At the MACE-MPA-0 (machine-learned potential) level, Co3CuNi4 (Cm) (+3% biaxial strain in the (001) plane) shows an elastic strain energy of 22.85 meV atom⁻¹ and a direction-averaged in-plane stress σ<sub>ip</sub> (positive for tension) of 10.37 GPa.
At the N12 level, monoclinic Bi<sub>3</sub>As<sub>5</sub>Te<sub>6</sub> (Pm) (-2% biaxial strain in the (001) plane) shows an elastic strain energy of 4.692 meV atom⁻¹ and a direction-averaged in-plane stress σ<sub>ip</sub> (positive for tension) of -1.232 GPa.
According to rev-vdW-DF2, trigonal ordered MoS<sub>0.5</sub>Te<sub>1.5</sub> (P3m1) (+3% biaxial strain in the (0001) plane, other dimensions held) has an elastic strain energy of 21.30 meV atom⁻¹ and a direction-averaged in-plane stress σ<sub>ip</sub> (positive for tension) of 4.633 GPa.
According to Stillinger-Weber (force field), HgZn4S3Se2 (Imm2) (-1.2% biaxial strain in the (100) plane) has an elastic strain energy of 2.425 meV atom⁻¹ and a direction-averaged in-plane stress σ<sub>ip</sub> (positive for tension) of -1.477 GPa.
According to DFT (PBEsol), monoclinic LiCdInSe<sub>3</sub> (Cm) (+3% biaxial strain in the (010) plane, other dimensions held) has an elastic strain energy of 11.38 meV atom⁻¹ and a direction-averaged in-plane stress σ<sub>ip</sub> (positive for tension) of 2.149 GPa.
According to r2SCAN meta-GGA, orthorhombic CsRb<sub>2</sub>CdF<sub>5</sub> (Immm) (-0.75% biaxial strain in the (100) plane) has an elastic strain energy of 0.853 meV atom⁻¹ and a direction-averaged in-plane stress σ<sub>ip</sub> (positive for tension) of -0.609 GPa.
According to MACE-MPA-0+D3(BJ) (machine-learned potential), trigonal W<sub>2</sub>S<sub>2</sub>SeTe (P3m1) (-1% biaxial strain in the (0001) plane) has an elastic strain energy of 2.725 meV atom⁻¹ and a direction-averaged in-plane stress σ<sub>ip</sub> (positive for tension) of -2.204 GPa.
At the r2SCAN meta-GGA level, trigonal Pb<sub>3</sub>Sn<sub>3</sub>S<sub>4</sub>Se<sub>2</sub> (P3m1) (-2% uniaxial strain along [11-20]) (remark: doubtful: the cells may differ in a second way, such as a distortion that only some of them made, so their differences needn't come from the stated change) shows an elastic strain energy of 0.431 meV atom⁻¹.
At the SevenNet-l3i5 (machine-learned potential) level, orthorhombic strontium stannate (SrSnO<sub>3</sub>) (Imma) (-1% biaxial strain in the (100) plane) shows an elastic strain energy of 2.625 meV atom⁻¹ and a direction-averaged in-plane stress σ<sub>ip</sub> (positive for tension) of -3.100 GPa.
At the r2SCAN+D3(BJ)-ATM level, monoclinic C<sub>22</sub>H<sub>18</sub>N<sub>4</sub>O<sub>6</sub>S<sub>2</sub> (P2<sub>1</sub>/c) (+1.5% uniaxial strain along [100]) shows an elastic strain energy of 0.214 meV atom⁻¹ and a σ (uniaxial, tension positive) of 0.407 GPa.
According to r2SCAN meta-GGA, LaNiRhSn2 (P4/nmm) (-4.5% biaxial strain in the (001) plane) has an elastic strain energy of 43.39 meV atom⁻¹ and a direction-averaged in-plane stress σ<sub>ip</sub> (positive for tension) of -7.134 GPa.
At the PET-OMat-S (machine-learned potential) level, monoclinic Rh<sub>6</sub>Pt (C2/m) (+0.8% uniaxial strain along [010]) shows an elastic strain energy of 0.784 meV atom⁻¹ and a σ (uniaxial, tension positive) of 2.189 GPa.
According to r2SCAN meta-GGA, Cd5Zn2Se2Te5 (R3m) (+0.8% uniaxial strain along [0001]) has an elastic strain energy of 0.338 meV atom⁻¹ and a σ (uniaxial, tension positive) of 0.506 GPa.
At the DFT (PBEsol) level, monoclinic Ba<sub>2</sub>La<sub>2</sub>O<sub>5</sub> (P2<sub>1</sub>/c) (+1.5% biaxial strain in the (001) plane, other dimensions held) shows an elastic strain energy of 4.054 meV atom⁻¹ and a direction-averaged in-plane stress σ<sub>ip</sub> (positive for tension) of 2.616 GPa.
According to SevenNet-0 (machine-learned potential), D023 MnPd3 (I4/mmm) (-1.5% biaxial strain in the (001) plane) has an elastic strain energy of 2.057 meV atom⁻¹ and a direction-averaged in-plane stress σ<sub>ip</sub> (positive for tension) of -1.510 GPa.
At the DFT (PBEsol) level, tetragonal YFeB (P4/nmm) (+1% biaxial strain in the (001) plane) shows an elastic strain energy of 1.323 meV atom⁻¹ and a direction-averaged in-plane stress σ<sub>ip</sub> (positive for tension) of 1.325 GPa.
According to rev-vdW-DF2, trigonal W<sub>2</sub>Mo<sub>2</sub>S<sub>5</sub>Te<sub>3</sub> (P3m1) (-2.4% uniaxial strain along [11-20], other dimensions held) has an elastic strain energy of 7.797 meV atom⁻¹ and a σ (uniaxial, tension positive) of -5.115 GPa.
According to MACE-MPA-0 (machine-learned potential), tetragonal Hg<sub>3</sub>WN<sub>4</sub> (I-42m) (+2% uniaxial strain along [001], other dimensions held) has an elastic strain energy of 2.686 meV atom⁻¹ and a σ (uniaxial, tension positive) of 2.563 GPa.
According to DFT-LDA, rhombohedral In<sub>4</sub>Te<sub>2</sub>SeS (R3m) (+0.75% biaxial strain in the (0001) plane) has an elastic strain energy of 0.687 meV atom⁻¹ and a direction-averaged in-plane stress σ<sub>ip</sub> (positive for tension) of 0.484 GPa.
At the EAM (force field) level, Ti6MoFe (I4/mmm) (+0.75% uniaxial strain along [001]) shows an elastic strain energy of 0.082 meV atom⁻¹ and a σ (uniaxial, tension positive) of 0.198 GPa.
At the DFT (PBEsol) level, BaZn2As2 (P-3m1) (+2% biaxial strain in the (0001) plane) shows an elastic strain energy of 5.961 meV atom⁻¹ and a direction-averaged in-plane stress σ<sub>ip</sub> (positive for tension) of 2.057 GPa.
At the DFT (PBEsol) level, Cu2GaFeO4 (P-6m2) (+2.25% shear strain between [1-100] and [0001]) (remark: doubtful) shows an elastic strain energy of 0.550 meV atom⁻¹ and a tangential stress of 0.762 GPa.
At the r2SCAN meta-GGA level, chalcopyrite-type zinc tin phosphide (+3% biaxial strain in the (110) plane, other dimensions held) shows an elastic strain energy of 21.21 meV atom⁻¹ and a direction-averaged in-plane stress σ<sub>ip</sub> (positive for tension) of 4.743 GPa.
At the r2SCAN meta-GGA level, monoclinic IrSbP (P2<sub>1</sub>/c) (-0.8% biaxial strain in the (001) plane) shows an elastic strain energy of 2.916 meV atom⁻¹ and a direction-averaged in-plane stress σ<sub>ip</sub> (positive for tension) of -3.157 GPa.
At the PET-MAD-S 1.6 (machine-learned potential) level, tetragonal ordered Hf<sub>0.5</sub>Ti<sub>0.5</sub>O<sub>2</sub> (P-42<sub>1</sub>m) (-1.6% biaxial strain in the (001) plane) shows an elastic strain energy of 6.926 meV atom⁻¹ and a direction-averaged in-plane stress σ<sub>ip</sub> (positive for tension) of -6.195 GPa.
According to DFT (PBEsol), rhombohedral silver gallium sulfide (AgGaS<sub>2</sub>) (R-3m) (+0.75% shear strain between [11-20] and [1-100]) has an elastic strain energy of 0.039 meV atom⁻¹ and a tangential stress of 0.243 GPa.
At the CHGNet 0.3.0 (machine-learned potential) level, keatite (SiO2) (P43212) (-1.5% uniaxial strain along [001]) shows an elastic strain energy of 0.253 meV atom⁻¹ and a σ (uniaxial, tension positive) of -0.288 GPa.
According to DFT (PBEsol), monoclinic SrAuO<sub>2</sub> (C2/m) (-1% uniaxial strain along [010]) has an elastic strain energy of 0.811 meV atom⁻¹ and a σ (uniaxial, tension positive) of -1.498 GPa.
At the PET-OMat-S (machine-learned potential) level, tetragonal Mn<sub>4</sub>NiAl<sub>5</sub> (P4/mmm) (+1% biaxial strain in the (100) plane) shows an elastic strain energy of 2.296 meV atom⁻¹ and a direction-averaged in-plane stress σ<sub>ip</sub> (positive for tension) of 2.771 GPa.
According to MACE-MPA-0 (machine-learned potential), rhombohedral Mg<sub>3</sub>CdZn<sub>3</sub>O<sub>7</sub> (R3m) (+2.4% biaxial strain in the (0001) plane, other dimensions held) has an elastic strain energy of 11.00 meV atom⁻¹ and a direction-averaged in-plane stress σ<sub>ip</sub> (positive for tension) of 5.355 GPa.
According to PET-OMat-S (machine-learned potential), triclinic Cd<sub>2</sub>SnPbPAs<sub>3</sub> (P1) (+3% biaxial strain in the (001) plane, other dimensions held) has an elastic strain energy of 15.26 meV atom⁻¹ and a direction-averaged in-plane stress σ<sub>ip</sub> (positive for tension) of 2.583 GPa.
At the PET-OMat-S (machine-learned potential) level, monoclinic Si<sub>4</sub>C<sub>3</sub>Ge (Pm) (+3.6% shear strain between [100] and [010]) shows an elastic strain energy of 4.790 meV atom⁻¹ and a tangential stress of 3.374 GPa.